DFT results

formula; case; method; remark; decadic logarithm of the forward rate coefficient in s⁻¹ at 200 °C; decadic logarithm of the forward rate coefficient in s⁻¹ at 300 °C; decadic logarithm of the forward rate coefficient in s⁻¹ at 400 °C; log10 of the reverse rate constant in s⁻¹ at 300 °C, per site at unit coverages
CCHCHCHC* → CHCHCHC* + C* on N/Ru(0001) (N precoverage = 3.9 nm⁻²); in-plane cell area 1.02 nm²; harmonic transition-state theory on rev-vdW-DF2; "this method missed its lab check on clean surfaces' barriers; the layer rearranges into a higher form than its reference, and a lower one may exist; the search may have missed a lower arrangement of the layer"; -6.1; -2.8; -0.4; 6.2
reaction MoCp2* → Mo(Cp)* + (Cp)* on Mo(111); -; harmonic transition-state theory on r2SCAN+rVV10//rev-vdW-DF2; the same calculation in rev-vdW-DF2 missed its lab check on barriers; 8.3; 9.1; 9.7; 3.3